First-principles data

formula; symmetry; method; distance to the next valence band [eV]
monoclinic KRaVS4; P2_1/m, #11; r2SCAN+rVV10; 0.03
rhombohedral Rb8H3Cl4F; R-3m, #166; r2SCAN+rVV10; 0.00
tetragonal LiHgPO4; P-42_1m, #113; r²SCAN; 0.00
monoclinic Rb3Sm2ErTe6; C2/m, #12; r2SCAN+rVV10; 0.00
rhombohedral Tl2CaPbO6; R3, #146; r²SCAN; 0.00
orthorhombic KSbF4; Pmmn, #59; r²SCAN; 0.00
CsMgZn3P3; Pmm2; r²SCAN; 0.00
rhombohedral CaSc2ZrO6; R3, #146; r²SCAN; 0.06
Cs4KH3F2; Immm; r2SCAN+rVV10; 0.14
TaFeRuGa; F-43m; r²SCAN; 0.00
monoclinic YAuO3; P2_1/m, #11; r²SCAN; 0.44
lintisite (Na3LiTi2Si4O14·2H2O); -; r²SCAN; 0.00
orthorhombic CsRbSe3; Cmc2_1, #36; r2SCAN+rVV10; 0.00
Ba3Sr2Ca4Mg3Si6O24; P3; r²SCAN; 0.00
orthorhombic NaCuSc2Se4; Cmcm, #63; r²SCAN; 0.05
C10H14O5; P-1; r2SCAN+rVV10; 0.00
cubic Fr2TlSbI6; Fm-3m, #225; r2SCAN+rVV10; 1.56
rhombohedral Na3Er3ThTe8; R-3m, #166; r2SCAN+rVV10; 0.00
tetragonal RbLi2VSe4; I-42m, #121; r2SCAN+rVV10; 0.02
rhombohedral Ac2SF4; R-3m, #166; r²SCAN; 0.00
tetragonal Ca5Au2N4; P4/ncc, #130; r²SCAN; 0.00
monoclinic K4Ba2GeP4; Cc, #9; r2SCAN+rVV10; 0.02
hexagonal BaMgGe; P6_3/mmc, #194; r²SCAN; 0.00
monoclinic C2H6Br2S; P2_1/c, #14; r2SCAN+rVV10; 0.00
orthorhombic KHgI3·H2O; Pna2_1, #33; r2SCAN+rVV10; 0.03
triclinic NaZn2(HPO4)(PO4); P-1, #2; r²SCAN; 0.02
orthorhombic Cs2PdClF3; Amm2, #38; r²SCAN; 0.12
orthorhombic Li6H4O; Cmcm, #63; r²SCAN; 0.00
orthorhombic (NH4)2MoS4; Pnma, #62; r2SCAN+rVV10; 0.00
orthorhombic iridium diselenide; Pnma, #62; r²SCAN; 0.00
monoclinic C11H12O7S; P2_1/m, #11; r2SCAN+rVV10; 0.00
Rb2KBi; P63/mmc; r2SCAN+rVV10; 0.00